DFT results

Within r²SCAN+rVV10, the etch step H(g) → H (on the site's own Si), with the surface's Si-Si (the named bond) parted (the first reaction of H• near the Si-Si back bond of (*Si)2SiCl2; once the site has reacted with 1 Cl2) on Si(111) with a full layer of Cl, one on each top Si atom (1.15 nm² supercell) (remark: an adsorbed atom starts beneath the surface; includes the strain of a crowded layer; its electronic state is in doubt; the path was followed in a higher electronic state) is found to have a d_Si-H (new bond, product) of 1.47 Å.